Calculated properties

the reaction Ru(tmm)(CO)3(g) + 4 H2O(g) → Ru(s) + 7 CO(g) + 7 H2(g) (tmm: trimethylenemethane) was studied in CCSD(T) with measured sublimation enthalpies, where its reaction enthalpy at 298 K equals 6.04 eV.